First-principles data

Crystal  Case  Functional  Remark  Result
amorphous SiO$_{2}$ surface carrying 4.1 × 10¹⁴ OH/cm²  band of the rock of CH2 bonded to C and N (mixed with the rock of CH3 bonded to C; rock of CH3 bonded to N; the higher in wavenumber of 2 such; 2 modes per cell) at the reacting site before the step O-H* + O-Hf(NEtMe)3* → (O)2Hf(NEtMe)2* + HNEtMe (earlier: Hf(NEtMe)4 binds at O-H and loses NEtMe as HNEtMe), 1.5 nm² cell  r²SCAN+rVV10  not checked against measurements; one small patch, and a learned potential made the glass  infrared intensity (per cell, field normal to the surface) 9.4 km/mol
gas-phase dissociative electron attachment e⁻ + GeMe2Cl2 → GeMe2Cl + Cl⁻  -  r²SCAN-D4//ωB97X-D3(BJ)  not checked against measurements  thermochemical threshold energy at 0 K 0.65 eV
the gas-phase reaction La(NMe2)3 → La(NMe2)2 + NMe2  -  a collision-limit estimate on ωB97M-V//PBE0-D3(BJ)  not checked against measurements  log10 of an upper bound on the high-pressure rate constant in s⁻¹ (200 °C) -17.6; log10 of an upper bound on the high-pressure rate constant in s⁻¹ (300 °C) -11.1; log10 of an upper bound on the high-pressure rate constant in s⁻¹ (400 °C) -6.5
wurtzite-phase Al$_{0.67}$Sc$_{0.33}$N (0001) layer between two grounded Ti-terminated TiN (111) contacts  8 cation planes thick, ordered alloy with zigzag chains of the rarer cation, rock-salt TiN strained to fit the film, abrupt single-domain model, at the interface that the polarization points away from  r²SCAN+rVV10  not checked against measurements; the electrode is strained by up to 5.6%  areal density of contacts from the film's N to the electrode's Ti 25.3 per nm²; shortest length of contacts from the film's N to the electrode's Ti 2.21 Å; mean length of contacts from the film's N to the electrode's Ti 2.30 Å; areal density of contacts from the film's Al to the electrode's Ti 14.5 per nm²; shortest length of contacts from the film's Al to the electrode's Ti 2.64 Å; mean length of contacts from the film's Al to the electrode's Ti 2.87 Å